Simulation summary

1. wurtzite GaN, point defect K(Ga), charge +1, spin 3/2, about Cs symmetry, nucleus: K with 5 N at 2.36 to 3.20 Å, part of the defect, 2.36 Å from the atom with the most spin: r2SCAN on HSE06 geometries (remark: a state with opposed spins is lower; the ground state is unsure) e²qQ/h of ³⁹K -2.33 MHz, N↑ − N↓ in the atom's Voronoi cell 0.111 electrons